Crystal; Space group; System; Theory; min. optical phonon freq. at Γ (imag. as negative) [cm^-1]
rhombohedral Zn₄BeS₄Te; R3m; uniaxial strain ∥ [112̄0]: -3.6%, transverse dimensions constant; HSE06; 36.08